compound  symmetry  method  result
GaAlNp  P3m1  PET-OMat-S (machine-learned potential)  V/N 19.0 Å3/atom
magnesium hexafluorostannate  R-3  HSE06  stiffness matrix element C33 74.51 GPa; stiffness matrix element C44 34.51 GPa; polycrystalline longitudinal sound velocity 3.826 km s⁻¹; polycrystalline shear wave velocity 2.749 km s⁻¹; Debye temperature Θ<sub>D</sub> from the average sound velocity 362.8 K